DFT results

- Ge(100)-p(2×2) + 6.3 HCl/nm², adsorbed on the bare buckled-dimer surface, removal of one surface atom as GeCl2(g), 1.28 nm² cell: rev-vdW-DF2//r2SCAN+rVV10 (remark: not checked against measurements; a rebuilt layer, which a real surface needn't reach; an upper bound) lowest-energy removal cost among the sites examined, any ligands taken off the surface 1.30 eV
- H-passivated 4H-SiC(000$\bar{1}$), one H on each outermost C, after 6.1 HCl per nm² have been taken up, removal of one surface atom as SiCl4(g), 0.98 nm² cell: HSE06//r2SCAN+rVV10 (remark: not checked against measurements; a rebuilt layer, which a real surface needn't reach; an upper bound; on the hexagonally stacked one of this polytype's two terraces) lowest-energy removal cost among the sites examined, any ligands taken off the surface 2.19 eV